crystal, space group, method, remark, result
Ca2Ir, I4/mcm, r2SCAN, "metallic, and in good metals electrons carry most of the heat", bulk-to-shear modulus ratio 2.08; longitudinal acoustic velocity 3.92 km/s; transverse speed of sound 2.12 km/s; average acoustic velocity 2.36 km/s; ΘD 240 K; minimum phonon thermal conductivity 0.53 W/mK
BaNi9P5, P63/mmc, r2SCAN, -, density of states at the Fermi energy 0.55 per eV per atom